Calculations on orthorhombic SrPbHf2O6 [Imm2, #44] with AM05 (remark: doubtful: it includes the strain energy of another functional's geometry) yield an E_f of -3.03 eV per atom.

With r2SCAN, we obtain for MoInOF2 [P4/mmm] an E_f of -1.69 eV per atom.

Calculations on cubic Rb3CoH6 [Fm-3m, #225] with LAK yield an E_f of -0.29 eV per atom.

With PBEsol, we obtain for Pt3SiGe4 [Pm] an E_f of -0.30 eV per atom.